DFT results

Compound & Symmetry & Case & Functional & Remark & Result \\
\hline
thallium aluminum molybdate (TlAlMo$_{2}$O$_{8}$) & P-3m1 & (10-10) facet, 4.8 Å thick layer & TASK & - & WF 4.49 eV \\
AlCu$_{2}$InS$_{4}$(100) surface & I-42m & 13.5 Å thick layer & r2SCAN & - & average nearest-neighbor distance ⟨d$_{NN}$⟩ 2.293 Å; vertical distance between the film's topmost and bottommost nuclei 13.15 Å; shortest interatomic contact 2.189 Å \\
α-O$_{4}$Sr$_{2}$V(100) surface & - & 3.8 Å thick layer & PBEsol & - & DOS within ~0.2 eV of E$_{F}$ 0.453 states/eV per atom; spin polarisation near the Fermi level 99.81 %; largest local spin magnetic moment μ$_{spin}$ 0.744 μB \\
NTi$_{3}$Zn$_{2}$(001) surface & P4$_{1}$32 & 8.4 Å thick layer & HISS & - & WF 3.72 eV \\
GaIr$_{2}$Ti & P4/mmm & Sc at the Ti position (Sc$_{Ti}$), 1 out of 8 & PBEsol & - & DOS within ~0.4 eV of E$_{F}$ 0.430 states/eV per atom \\
Sr2PtNSb & P4/mmm & neutral N vacancy, 30-atom cell & HSE06 & - & DOS within ~0.4 eV of E$_{F}$ 0.269 states/eV per atom \\
AuO$_{2}$Pd & P6$_{3}$/mmc & - & r2SCAN & - & unit-cell edge length a 3.227 Å; c lattice constant 12.02 Å \\
Ga$_{2}$SnY$_{5}$ & Fmmm & neutral Y vacancy (V$_{Y}$) (14-fold site), 32-atom supercell, referenced to the pure elements & PBEsol & doubtful: it relaxed to a cell whose proportions differ from the given one's by over 8% & formation enthalpy 1.64 eV \\